DFT results

- Bi2AgO3F (P2_1/m, no. 11), magnesium at the silver position, 1 in 4: GGA-PBEsol substitution energy -2.92 eV
- Cu2Zn2MnZr (Imm2, no. 44): GGA-PBEsol total magnetic moment per atom 0.48 Bohr magnetons per atom
- Ir2Ti (Cmmm, no. 65): TM heat of formation -0.77 eV/atom
- Os4YLa (F-43m, no. 216), strontium at the yttrium position, 1 in 4: HSE substitution energy 2.09 eV
- Mo3Zr2Ge4(100) surface (P2_1/c, no. 14), 12.8 Å film: HSE theoretical band gap 0.00 eV
- Cu2SiSSe2(100) surface (Cmc2_1, no. 36), 17.0 Å film: r²SCAN specific surface energy 0.17 J/m²
- In4Y3 (R-3, no. 148), neutral missing indium atom (8-fold site), 28-atom cell, Y-rich: DFT-LDA (remark: doubtful: it includes the strain energy of another functional's geometry) defect formation energy 0.81 eV
- PdAu2Sn4 (C2/m), (110) surface, 7.8 Å film: GGA-PBEsol theoretical band gap 0.00 eV
- Sb2SSeTe, lead at the antimony position (site 4 of 6) in a sheet, 1 in 18: r²SCAN (remark: doubtful: the cells may differ in a second way, such as a distortion that only some of them made, so their differences needn't come from the stated change) lattice parameter a 4.089 Å, lattice parameter b 21.32 Å, separation of the outermost nuclei along the surface normal 7.598 Å, avg. dopant–NN distance (6 neighbors) 3.169 Å, relative change in area per atom 0.997 %
- AgMg3Ba4(110) surface (P4/mmm, no. 123), 5.9 Å film: GGA-PBEsol vacuum work function 2.34 eV
- InZnCaBa(110) surface (F-43m, no. 216), 13.9 Å film: PBEsol+D3 (remark: doubtful) electronic density of states near the Fermi level (within about 0.2 eV) 0.911 states/eV per atom
- Sc2Sb(101) surface (P4/nmm, no. 129), 14.7 Å film: HSE electronic density of states near the Fermi level (within about 0.2 eV) 0.717 states/eV per atom
- Pb3PdNi2Lu3 (P-62m, no. 189): GGA-PBEsol volume per atom 20.2 Å3/atom
- Cr3N2(0001) surface (R-3c, no. 167), 7.1 Å film: vdW-DF-C09 (remark: doubtful: it includes the strain energy of another functional's geometry) specific surface energy 2.71 J/m²
- Na2RbP (Pmmn, no. 59): HSE volume per atom 30.0 Å3/atom
- YAlCO (P63mc), neutral O vacancy, 32-atom cell: r²SCAN max. displacement of host atoms 0.132 Å
- Mn5Nb4Ta (P4/mmm, no. 123): HSE electronic density of states near the Fermi level (within about 0.2 eV) 0.215 states/eV per atom
- Ta2BaNaO6 (Cmmm, no. 65), neutral missing tantalum atom, 30-atom cell, from the pure elements: GGA-PBEsol defect formation energy 9.28 eV
- AlZnV4C2(11-20) surface (P-6m2, no. 187), 5.8 Å film: DFT-LDA vacuum work function 3.52 eV
- Y4AsSe3 (Pm-3m, no. 221), chlorine at the selenium position, 1 in 12: r²SCAN lattice parameter a 5.770 Å, avg. dopant–NN distance (6 neighbors) 3.001 Å, relative change in volume per atom -0.145 %
- CdHg3Se3Te (R3m), neutral Se vacancy, 32-atom cell, from the pure elements: DFT-LDA (remark: doubtful: it includes the strain energy of another functional's geometry) defect formation energy 2.23 eV
- Pd25Nb9Ge2 (Cm, no. 8), close pair: r²SCAN minimum Ge–Ge separation 3.190 Å
- L21 SnPd2Tm: vdW-DF2 electronic density of states near the Fermi level (within about 0.4 eV) 1.576 states/eV per atom, spin polarisation of the electronic states near the Fermi level -70.26 %, maximum local spin moment 1.423 Bohr magnetons
- L12 Cu3Pd, arsenic at the copper position, 3.7% As: HSE electronic density of states near the Fermi level (within about 0.4 eV) 0.213 states/eV per atom
- Al4ZrHf (F-43m, no. 216), neutral missing hafnium atom, 24-atom cell: HSE electronic density of states near the Fermi level (within about 0.4 eV) 0.330 states/eV per atom
- Rh4NiZn, (100) film, about 13 Å thick (on the ordered crystal's own axes): HSE12s electronic density of states near the Fermi level (within about 0.2 eV) 0.734 states/eV per atom
- Hf3MoRu2 (P4/mmm), (110) surface, 6.8 Å film: GGA-PBEsol vacuum work function 4.51 eV
- Al6Zn2Rh (P31m, no. 157), neutral missing aluminum atom (13-fold site), 27-atom cell: HISS electronic density of states near the Fermi level (within about 0.4 eV) 0.287 states/eV per atom
- Sc3Ba4O10 (I4/mmm, no. 139), neutral missing oxygen atom (site 2 of 4), 34-atom cell, from the pure elements: r²SCAN defect formation energy -0.35 eV
- L12 Rh3Zr, sodium at the zirconium position, 1 in 8: HSE electronic density of states near the Fermi level (within about 0.4 eV) 0.610 states/eV per atom
- SnMnSe4 (C2/m, no. 12), neutral missing selenium atom (next to 2 Mn and 1 Sn), 36-atom cell: rVV10 electronic density of states near the Fermi level (within about 0.4 eV) 0.388 states/eV per atom, spin polarisation of the electronic states near the Fermi level 1.72 %, total magnetic moment per cell 17.27 Bohr magnetons, maximum local spin moment 3.221 Bohr magnetons
- Al5NiRu5Nb (I-4m2, no. 119), neutral missing ruthenium atom (next to 6 Al, 2 Nb and 6 Ru), 24-atom cell, from the pure elements: HSE (remark: doubtful: it includes the strain energy of another functional's geometry) defect formation energy 2.31 eV